We ran HSE06 ΔSCF on r2SCAN geometries on $\mathrm{v_{Ge}}$-$\mathrm{P_{Ge}}$ in alpha-quartz germania [P3$_1$21] (charge -1, atom: Ge with 5 O at 1.77 to 1.94 Å, 3.1 Å from the defect) (remark: such values missed their lab check) and found that its Ge 2p binding energy shift with respect to the pristine bulk is -0.68 eV. We ran PBEsol on r2SCAN geometries on yttrium diffusion via vacancies in dinickel silicide [Pnma] (Ni sublattice, paired with V_Ni, lattice parameters b < a < c, rich limits at the elemental references or the onset of spontaneous vacancy formation, other compounds not considered) (remark: the same calculation in r2SCAN missed its lab check; an upper bound; diffusion in real samples may be far faster) and found that its activation energy of diffusion with equilibrium vacancies, Ni-rich is 2.32 eV and its activation energy of diffusion with equilibrium vacancies, Si-rich is 1.38 eV. We ran B3LYP-D4/C-PCM on the aqueous cleavage of the Si-O bond of Si(CH=CH2)(CH3)2-OSiH3 (a cluster model of a silylated oxide or low-k film) by HF with H3O⁺ (direct reaction with 1 M pre-associated etchant without forming an adduct, 3 extra explicit solvent waters) (remark: this method missed its lab check) and found that its rise in G at 25 °C evaluated between the same two points as the ωB97M-V barrier is 90.8 kJ/mol. When Ga migration by the vacancy mechanism in Ta [Im-3m] (on Ta's site, paired with a vacancy of Ta) is calculated with DFT-r2SCAN, the Bader charge on Ga at the saddle point is -0.80 e, the m_Ga at the TS is 0 Bohr magnetons, the relaxation volume ΔV$_{rel}$ at the transition state is -10.5 Å^3 and the minimum Ga-Ta distance at the transition state is 2.81 Å. We ran optB88-vdW//rev-vdW-DF2 on the reaction Ti(N(CH3)2)2Cl2* → Ti(CH3NCH2)(N(CH3)2)Cl2* + H* on Si-terminated C54-TiSi2(111) precovered with 3.7 N(CH3)2 per nm² (1.36 nm² surface supercell) (remark: the same calculation in rev-vdW-DF2 missed its lab check on clean surfaces' barriers) and found that its activation barrier relative to the adsorbed reactant is 1.55 eV and its saddle-point energy with respect to the gaseous reactant is 0.87 eV. When the reaction SiF$_3$(N(CH$_3$)(SiH$_3$)) + H$_2$O → SiH$_3$(NHCH$_3$) + SiF$_3$(OH) in aqueous solution (in pure water, 1 M undissociated molecules, continuum solvation only) is calculated with ωB97M-V/C-PCM//B3LYP-D4 (remark: checked against only a few measurements), the free-energy change ΔG from reactants to products at 25 °C is -38.2 kJ/mol. When wurtzite Al0.75Sc0.25N with Mg on 8.33% of the cation sites and Si on 8.33% of the cation sites (stress-free, one quasi-random Al28Sc12Si4Mg4N48 cell, uniform polarization reversal through the layered hexagonal structure) is calculated with r2SCAN+rVV10 (remark: not checked against measurements), the polarization switching barrier is 128.4 meV per formula unit, the energy of the switched state relative to the initial state, with the dopant sites unchanged is 13.8 meV per formula unit and the P$_{sp}$ (half the switching charge along c) is 114.9 μC cm⁻². When the band of the Si-O stretch of OH bonded to Si (mixed with the motion of the slab's own bonds; the highest in wavenumber of 3 such; one mode per cell) at the reacting site after the step O-H* + Si(nPr)(OMe)3 → O-Si(OMe)3* + C3H8 on α-cristobalite SiO2(101) with 4.9 single silanols per nm² (1.6 nm² cell) is calculated with DFT-PBEsol (remark: not checked against measurements; the product may have lower forms), the surface-normal component of the infrared intensity per cell is 13 km/mol. When the product adduct in the gas-phase ligand-exchange reaction of RuOF$_4$ with AlI$_3$ to give RuOF$_3$I and AlFI$_2$ (2S+1 = 1) is calculated with PBE0-D3(BJ)//ωB97X-D3(BJ) (remark: not checked against measurements), the relative enthalpy at 298 K (vs. separated reactants) is -204.2 kJ/mol. When a Zn atom (bonded to 2 C, and to N of the surface) of intact adsorbed ZnMe2 on bare TiN(100) (coverage 0.86 per nm²) is calculated with RPBE ΔSCF on r2SCAN+rVV10 geometries (remark: its lab check passed, but had no case like this; its calibration, in a metal, may not carry over), the binding energy of the Zn 2p3/2 photoemission line (zero at the Fermi level, calibrated using one measured line) is 1022.02 eV. When a single Ni adatom on Au(111) is calculated with transition-state theory on RPBE with r2SCAN+rVV10's prefactor (remark: the same calculation in r2SCAN+rVV10 missed its lab check on barriers; the prefactor is assumed, and may be tenfold off), the site-exchange rate per path with a top-layer atom, 25 °C is 9300 s⁻¹, the site-exchange rate per path with a top-layer atom, 100 °C is 480000 s⁻¹, the site-exchange rate per path with a top-layer atom, 250 °C is 4.3e+07 s⁻¹ and the site-exchange rate per path with a top-layer atom, 400 °C is 5.3e+08 s⁻¹. When N in place of O at the 180° domain wall on (010) in polar orthorhombic (Pca21) HfO2 (with the tetragonal pattern kept and the polar layers in register, at +1% biaxial strain across the polar axis, charge -1, defect at (0.25, 0.75, 0.25) of the non-polar parent's cell, 3-fold O site, one defect per 53 Å² of wall, wall moving with oxygen staying in its cation tetrahedron) is calculated with HSE06 on r2SCAN+rVV10 geometries (remark: not checked against measurements; uncorrected for its images' field, which can attract the wall), the energy barrier for the domain wall to step through the defect in the easier direction is 0.059 eV, the barrier to the wall stepping through the defect in the less favorable direction is 0.069 eV, the ΔE$_{barrier}$ for the DW to pass the defect, overall, easier direction is 0.450 eV and the largest overall uphill energy for the domain wall to get past the defect, harder of the two directions is 0.450 eV. We ran r2SCAN+rVV10//rev-vdW-DF2 on N2 adsorbed on Ru(0001) precovered with 1.3 cod per nm² (1.59 nm² cell, cod: 1,5-cyclooctadiene) (remark: the same calculation in rev-vdW-DF2 missed its lab check on clean surfaces) and found that its energy of adsorption (negative = exothermic) is -0.86 eV. We ran LC-ωPBE-D3(BJ)/SMD//B3LYP-D4 on the aqueous cleavage of the Si-N bond of Si(OH)3-NHSiH3 (a cluster model of silicon nitride) by OH⁻ (6 further explicit waters, etchant at 1 mol/L, associative path) (remark: this method missed its lab check) and found that its Gibbs free energy of the reactant complex relative to the separated reactants at 25 °C is -18.3 kJ/mol, its G$_{rel}$ of the 1st TS (Si–O formation with 2-fold H transfer, 25 °C, separated reactants as reference) is 44.2 kJ/mol, its Gibbs free energy of the first intermediate (adduct) relative to the separated reactants at 25 °C is 19.3 kJ/mol, its Gibbs energy ΔG at 25 °C of transition state 2 (2 hydrogen transfers) referenced to infinitely separated reactants is 36.4 kJ/mol, its Gibbs free energy change from the separated reactants to the second intermediate, an adduct, at 25 °C is 13.6 kJ/mol and its Gibbs free energy of the product complex relative to the separated reactants at 25 °C is -45.9 kJ/mol. We ran PBEsol ΔSCF on r2SCAN+rVV10 geometries on a C atom (in C2H3O2; bonded to 2 O and C) of reacted acetic acid (split into C2H3O2 (on Si) and H (on N)) on adsorbate-free β-Si$_3$N$_4$(10$\bar{1}$0) (adsorbed at an areal density of 0.76/nm²) (remark: not checked against measurements; other products may be lower; less sure, as electrons probably drifted into a level that the hole pulls down) and found that its C 1s binding energy shift relative to C bonded to 2 O and C in gas-phase AcOH is -0.28 eV. When an O atom (neighbours Ga at 1.92 Å (which has 5 O), In at 2.08 Å (4 O), Zn at 2.09 Å (5 O), In at 2.22 Å (6 O)) in amorphous multicomponent oxide with In, Ga and Zn cations in a mole ratio of 3:1:1 (quenched structure 8, no defects, broadening of 1 eV, energy axis shifted so the ZnO peak matches experiment) is calculated with r2SCAN with a full core hole (remark: not checked against measurements; a learned potential made the glass), the O K-edge XANES peak height (absolute cross section, peak 1 of 3) is 1.17 Mb, the O K-edge absorption cross section at the 2nd of 3 peaks is 0.99 Mb and the σ$_{peak}$ (O K-edge XAS, peak 3 of 3) is 0.50 Mb. When $\mathrm{N_{O}}$ in θ-aluminum oxide (charge +2, at a 3-fold site of O, C1 symmetry, local vibrational mode: the only one, mainly a stretch of O-N) is calculated with RPBE at r2SCAN's lattice (remark: its lab check passed, but had no case like this), the mode frequency (harmonic) is 1009 cm^-1. When a free-standing 1.16 nm thick (0001) film of Al3Ir [P63/mmc] (9 atomic layers, both faces Al-terminated and cut 1.32 Å above the next Al/Ir layer, 300 K, current along [1-100]) is calculated with RPBE on rescaled r2SCAN geometries (remark: not checked against measurements), the width-normalised Sharvin conductance G$_{Sh}$/W is 5.99 G₀/nm, the specific ballistic conductance G$_b$/A is 0.395 ×10¹⁵ S/m², the ratio of ballistic conductance per cross-sectional area to that of the bulk is 1.55, the ratio of electrical conductivity to that of the bulk for a common constant relaxation time is 1.75 and the majority-spin fraction of the ballistic conductance is 68 %. We ran PBEsol on HSE06 geometries on $\mathrm{Ir_{Zn}}$ in wurtzite zinc oxide (charge +1, spin 1, about Cs symmetry, nucleus: Zn with 4 O at 1.96 to 1.97 Å, 3.43 Å from the atom with the most spin, mean of 2 alike) and found that its quadrupole coupling constant of ⁶⁷Zn is 4.31 MHz and its Voronoi spin population of the atom is 0.014 electrons. When $\mathrm{Ge_{Y}}$-$\mathrm{F_{O}}$ in cubic yttria [Ia$\bar{3}$] (lowest-energy structure taken separately for each charge) is calculated with DFT-HSE06 (remark: not checked against measurements), the minimum eigenvalue of the elastic dipole tensor P(q = +2), electron chemical potential at the VBM (positive for a defect that expands the host) is -9.4 eV, the intermediate principal value of the elastic dipole tensor (positive = expansive) for charge state +2, Fermi level at the VBM is -8.8 eV and the largest eigenvalue of the defect force-dipole tensor at charge +2, with the Fermi level at the valence band edge (positive when the defect expands the lattice) is -5.4 eV. We ran HSE06 on r2SCAN geometries on a Ga atom (bonded to 5 O at 1.88 to 2.00 Å) in amorphous-phase Ga$_2$O$_3$ (pristine, quenched model 6) (remark: such values missed their lab check; a learned potential made the glass) and found that its ⁷¹Ga NMR quadrupolar coupling parameter C_Q is 7.7 MHz. When CHCOH* on Al/Ru-terminated RuAl(110) is calculated with detailed balance with unit sticking on optB88-vdW//rev-vdW-DF2 (remark: the same calculation in rev-vdW-DF2 missed its lab check on binding energies), the log10 k$_{des}$(200 °C) in s⁻¹ is -16.2, the log10 k$_{des}$(300 °C) in s⁻¹ is -10.2 and the log10 k$_{des}$(400 °C) in s⁻¹ is -6.1. When the surface reaction Rh(PF$_3$)(ads) → Rh(ads) + PF$_3$(ads) on Rh(111) (P precoverage 6.0 nm⁻²) (1.01 nm² surface supercell) is calculated with rev-vdW-DF2 (remark: the barrier may be too high, as the path starts above the reactants' lowest state), the Rh-P bond length in the transition state (breaking bond) is 3.40 Å, the rigid-slab imaginary frequency at the first-order saddle point, given as a positive number is 35 cm^-1, the net Bader charge of the adsorbate at the transition state is 0.00 e and the ZPE(TS) − ZPE(reactant state) is -0.01 eV. We ran DFT-PBEsol on the band of the antisymmetric C-H stretch of CH2 bonded to C and three Mo (one mode per cell) at the reacting site after the step ZnEt2 → ZnEt* + Et* on bare Mo(110) (1.1 nm² cell) (remark: the product may have lower forms) and found that its average interatomic distance in the bonds that stretch is 1.144 Å.